{"formula": "YCsP₂Se₅S₂", "sg": "C2", "xc": "r²SCAN+rVV10", "conduction-band effective mass [m_e]": 0.47}
{"formula": "silver copper fluoride (Ag₅Cu₂F₁₂)", "sg": "C2/m", "xc": "HSE06", "calculated bandgap energy [eV]": 0.00}
{"formula": "sodium calcium protactinium sulfide (Na₂CaPaS₄)", "sg": "P2/m", "xc": "r2SCAN", "average volume per atom [Å3/atom]": 23.6}
{"formula": "ordered LaTe₀.₅Se₀.₂₅S₀.₂₅", "sg": "P2/m", "xc": "r²SCAN+rVV10", "elastic stiffness C44 [GPa]": 55.6, "elastic stiffness C55 [GPa]": 54.9, "elastic stiffness C66 [GPa]": 35.2, "elastic stiffness C15 [GPa]": -26.6, "elastic stiffness C25 [GPa]": 26.7, "elastic stiffness C35 [GPa]": -0.1}
{"formula": "ordered CuSiAs₁.₅P₀.₅", "sg": "C2", "xc": "r2SCAN", "per-atom electron population of the occupied Cu(3d) states": 9.6, "centre of gravity of the occupied Cu 3d states with respect to the Fermi energy [eV]": -3.00, "per-atom electron population of the occupied Si(3p) states": 2.5, "per-atom electron population of the occupied As(4s) states": 1.6, "centre of gravity of the occupied As 4s states with respect to the Fermi energy [eV]": -11.07, "per-atom electron population of the occupied As(4p) states": 3.7}
{"formula": "intermetallic SrAg₂Sn₂", "sg": "C2/m", "xc": "r2SCAN", "orbital-resolved DOS at EF for Sr 4d (eV⁻¹ per Sr atom)": 0.29, "orbital-resolved DOS at EF for Ag 4d (eV⁻¹ per Ag atom)": 0.066, "orbital-resolved DOS at EF for Sn 5s (eV⁻¹ per Sn atom)": 0.043, "orbital-resolved DOS at EF for Sn 5p (eV⁻¹ per Sn atom)": 0.47}
{"formula": "La2Pt6GeB", "sg": "I4mm", "xc": "r2SCAN", "C_abs/V of a small sphere in water (400–700 nm) [μm²/μm³]": 14, "C_abs/V of a small sphere in water (700–1350 nm) [μm²/μm³]": 4.0}
{"formula": "Sc2Ni2Si", "sg": "Immm", "xc": "r2SCAN", "bare conduction-electron plasma energy Ep [eV]": 4.35, "smallest eigenvalue of the unscreened plasma frequency tensor [eV]": 2.63, "lowest plasmon energy ħω_pl [eV]": 15.32, "−Re(ε)/Im(ε) at a wavelength of 633 nm": 0.05, "total solar absorptance of an opaque surface [%]": 43, "visible light transmission (VLT) through a 10 nm film [%]": 30}
{"formula": "ilinskite (NaCu₅O₈Se₂Cl₃)", "xc": "r²SCAN+U", "average volume per atom [Å3/atom]": 15.8}
{"formula": "intermetallic Ca₂Au₃In₅", "sg": "Cmc2₁", "xc": "r2SCAN", "average Ca Bader charge [e]": 1.41, "average Au Bader charge [e]": -1.30, "average In Bader charge [e]": 0.22}
{"formula": "BaNaP₃O₆N₃H₃", "sg": "C2/m", "xc": "r2SCAN", "electron effective mass perpendicular to the bc plane [m_e]": 0.49, "electron effective mass along [001] [m_e]": 0.52, "b-axis electron effective mass [m_e]": 0.54}
{"formula": "intermetallic Co₄NiIr₃", "sg": "C2/m", "xc": "r2SCAN", "bulk modulus B [GPa]": 237}
{"formula": "intermetallic Sr₂Cu₃", "sg": "P3̄m1", "xc": "r²SCAN+rVV10", "average Sr Bader charge [e]": 0.82, "average Cu Bader charge [e]": -0.55}
{"formula": "calcium ferrite-type In₂SrO₄", "xc": "r2SCAN", "conduction-band density-of-states effective mass [m_e]": 0.27, "electron effective density of states (Nc) at 300 K [cm⁻³]": 3.6e+18, "energy difference between the first and second conduction bands [eV]": 1.58, "effective mass (holes) [m_e]": 4.2, "hole density-of-states effective mass [m_e]": 16, "hole effective density of states (Nv) at 300 K [cm⁻³]": 1.5e+21}
{"formula": "intermetallic Sc₉GaAl₂", "sg": "P4/mmm", "xc": "r2SCAN", "ΔEf [eV atom⁻¹]": -0.29}
{"formula": "CuC₁₀N₂H₈Cl₄", "sg": "P1̄", "xc": "r²SCAN+rVV10", "per-atom electron population of the occupied C(2p) states": 2.7, "barycentre of the filled part of the C 2p band referenced to the valence band edge Ev [eV]": -5.70, "per-atom electron population of the occupied Cl(3p) states": 5.3, "barycentre of the filled part of the Cl 3p band referenced to the valence band edge Ev [eV]": -2.69}
{"formula": "barium copper scandium selenide (BaCuScSe₃)", "sg": "P2₁/m", "xc": "r²SCAN+rVV10", "K/μ": 1.73, "longitudinal speed of sound [km s⁻¹]": 4.19, "shear sound velocity [km s⁻¹]": 2.39, "Debye-averaged speed of sound [km s⁻¹]": 2.66, "TD [K]": 272, "minimum lattice thermal conductivity κ_min [W/(m K)]": 0.59}
{"formula": "K₂Na₂Sb₂F₁₀·3H₂O", "sg": "Cmcm", "xc": "r2SCAN", "ΔEf [eV atom⁻¹]": -2.17}
{"formula": "lithium radium rhodium fluoride (LiRaRhF₆)", "sg": "P312", "xc": "r2SCAN", "calculated smallest direct gap including spin–orbit coupling (SOC) [eV]": 2.59}
{"formula": "calcium yttrium silver telluride (Ca₂YAgTe₄)", "sg": "P2/m", "xc": "r²SCAN+rVV10", "energy spacing of the two uppermost valence bands [eV]": 0.27}
{"formula": "cesium sodium mercury fluoride (Cs₄NaHg₃F₁₂)", "sg": "Im3̄m", "xc": "r2SCAN", "m(Hg) [Bohr magnetons]": 0.12}
{"formula": "Sr2PdO3", "sg": "Immm", "xc": "r2SCAN", "modulus of elasticity in shear [GPa]": 63.0, "elastic modulus [GPa]": 159, "Poisson's ratio ν": 0.26, "mass density [g/cm3]": 6.05, "bulk modulus B [GPa]": 105, "universal anisotropy index (5G_V/GR + KV/KR − 6)": 0.98, "measured": "density = 6.06 g/cm³ (X-ray density, X-ray powder diffraction)"}
{"formula": "Ra2NiN2", "sg": "I4/mmm", "xc": "r2SCAN", "per-atom electron population of the occupied Ni(3d) states": 8.4, "barycentre of the filled part of the Ni 3d band referenced to the valence band edge Ev [eV]": -1.96, "per-atom electron population of the occupied N(2p) states": 4.6, "barycentre of the filled part of the N 2p band referenced to the valence band edge Ev [eV]": -1.74}
{"formula": "intermetallic Sc₅MnIr₆", "sg": "Immm", "xc": "r2SCAN", "DOS at EF [per eV per atom]": 0.23}